First-principles data

| crystal | space group | theory | absorption cross section per unit volume of a small sphere in water from 400 to 700 nm [μm²/μm³] | absorption cross section per unit volume of a small sphere in water from 700 to 1350 nm [μm²/μm³] |
|---|---|---|---|---|
| Zr2ZnP | Amm2 | r²SCAN | 14 | 5.9 |